formula, symmetry, case, functional, remark, E_f [eV]
KTaO3 (potassium tantalate), "Cmmm, No. 65", "neutral interstitial H (H_i), 30-atom cell, chemical potentials of the pure elements", BEEF-vdW, doubtful: it includes the strain energy of another functional's geometry, 1.44
Pb3CdSn2S6, "P-1, No. 2", "neutral vacant S site (Vac_S) (next to 4 Pb and 2 Sn), 36-atom cell, chemical potentials of the pure elements", WC, doubtful: it includes the strain energy of another functional's geometry, 2.11
ZrTiMoIr, F-43m, "neutral Mo-on-Ir antisite, 32-atom cell, from the pure elements", PET-MAD-S 1.6 (machine-learned potential), -, 2.62
MgHgS2, I-42d, "neutral Mg vacancy, 40-atom cell, from the pure elements", PBEsol+D3(BJ), doubtful: it includes the strain energy of another functional's geometry, 5.83
Hf3Co2Ga4, "P3, No. 143", "neutral vacant Ga site (Vac_Ga) (9-fold site), 27-atom cell, chemical potentials of the pure elements", SevenNet-0 (machine-learned potential), doubtful: it relaxed to a cell whose proportions differ from the given one's by over 8%, 0.98
Ta3WS6Te2, "P1, No. 1", "neutral vacant S site (Vac_S) (site 4 of 6), 24-atom cell, chemical potentials of the pure elements", rVV10, -, 3.00
CrCo4Ga3, "P4/mmm, No. 123", "neutral vacant Co site (Vac_Co) (8-fold site), 32-atom cell, chemical potentials of the pure elements", PET-OMat-S (machine-learned potential), -, 0.45
Cd3ZnSe4, P-43m, "neutral Zn interstitial, 32-atom cell, from the pure elements", LDA, -, 2.00
CdHg4S2Se3, "Imm2, No. 44", "neutral Cd on the Hg site (Cd_Hg) (site 2 of 4), 30-atom cell, chemical potentials of the pure elements", PBEsol, -, -0.85
AgBi3O4Br2, "Amm2, No. 38", "neutral vacant Br site (Vac_Br) (20-fold site), 30-atom cell, chemical potentials of the pure elements", r2SCAN, -, 3.32
La2TiIr4P3, "P-4m2, No. 115", "neutral interstitial Ar (Ar_i), 30-atom cell, chemical potentials of the pure elements", PBEsol, -, 8.69
Sn2Ge11Si3, "Pm, No. 6", "neutral vacant Si site (Vac_Si) (next to 1 Ge, 1 Si and 2 Sn), 32-atom cell, chemical potentials of the pure elements", MACE-MPA-0 (machine-learned potential), -, 1.05
Be17Hf2, R-3m, "neutral Hf vacancy, 38-atom cell, Be-rich", HSE06, doubtful: it includes the strain energy of another functional's geometry, 2.73
Mg2YSnN, P4/mmm, "neutral N vacancy, 30-atom cell, from the pure elements", PET-MAD-S 1.6 (machine-learned potential), -, 2.82
LuAg4, "C2/m, No. 12", "neutral vacant Lu site (Vac_Lu), in the silver-rich limit, using a cell of 30 atoms", r2SCAN+SOC, doubtful: it includes the strain energy of another functional's geometry, 1.27
SnGe11, C222, "neutral Ge vacancy (site 2 of 5), 24-atom cell, Sn-rich", revTPSS, doubtful: it includes the strain energy of another functional's geometry, 2.16
Pt4Pd5Ge4, P-1, "neutral Ge vacancy, 26-atom cell, from the pure elements", PET-OMat-S (machine-learned potential), -, 1.73
Pb7Se6Te, "P-1, No. 2", "neutral vacant Se site (Vac_Se) (site 2 of 3), 28-atom cell, chemical potentials of the pure elements", HSE06, doubtful: it includes the strain energy of another functional's geometry, 2.40
Ba3Ga2, P4/mbm, "neutral H interstitial, 40-atom cell, Ba-rich", PET-OMat-S (machine-learned potential), -, -0.73
InGaN2, "Amm2, No. 38", "neutral vacant Ga site (Vac_Ga) (site 2 of 2), 32-atom cell, chemical potentials of the pure elements", r2SCAN+rVV10, -, 7.47
Ni2Zr3Ge4, C2/m, "neutral Ge vacancy (3-fold site), 27-atom cell, from the pure elements", r2SCAN, -, 2.63
Na2CrO4 (sodium chromate), "I-42m, No. 121", "neutral vacant Cr site (Vac_Cr), 28-atom cell, chemical potentials of the pure elements", PBEsol, -, 14.69
Sc3Ru2Ni, "P4/mmm, No. 123", "neutral interstitial H (H_i), 24-atom cell, chemical potentials of the pure elements", r2SCAN+SOC, -, -0.67
Ca3ZnAl3Ge2, "P-62m, No. 189", "neutral Zn on the Ge site (Zn_Ge), 27-atom cell, chemical potentials of the pure elements", LAK, doubtful: it includes the strain energy of another functional's geometry, 0.83
ZnAl2SeTe3, "P1, No. 1", "neutral vacant Zn site (Vac_Zn), 35-atom cell, chemical potentials of the pure elements", r2SCAN, -, 2.60
TiBr2I, Ama2, "neutral Ti-on-I antisite, 32-atom cell, from the pure elements", PET-OMat-S (machine-learned potential), doubtful: it includes the strain energy of another functional's geometry, 2.27
HfSn2GeO8, "Cm, No. 8", "neutral vacant O site (Vac_O) (site 7 of 8), 36-atom cell, chemical potentials of the pure elements", MACE-MPA-0 (machine-learned potential), -, 3.34
TaMo3S7Se, "P3m1, No. 156", "neutral vacant Se site (Vac_Se), 48-atom cell, chemical potentials of the pure elements", PET-OMat-S (machine-learned potential), doubtful: it includes the strain energy of another functional's geometry, 2.59
Ga5P4Sb, Cm, "neutral P vacancy (site 3 of 4), 30-atom cell, from the pure elements", r2SCAN, doubtful, 3.74
Rb2KOCl, Cmcm, "neutral Rb vacancy, 30-atom cell, from the pure elements", HSE06, doubtful: it includes the strain energy of another functional's geometry, 2.19
Ag3Al5, "P2/m, No. 10", "neutral vacant Al site (Vac_Al) (next to 4 Ag and 8 Al), in the silver-rich limit, using a cell of 32 atoms", r2SCAN+rVV10, -, 0.74
CoAl11, "P-3m1, No. 164", "neutral vacant Al site (Vac_Al) (site 4 of 6), in the cobalt-rich limit, using a cell of 48 atoms", PET-OMat-S (machine-learned potential), -, 0.43